Computed values

Calculations on Mn2CoSb2 (Ibam, orthorhombic) with DFT (r2SCAN) yield a calculated electronic band gap of 0.00 eV.
With DFT (r2SCAN), we obtain for LaAg3F12 (R3, rhombohedral) a volume of 15.6 Å³/atom.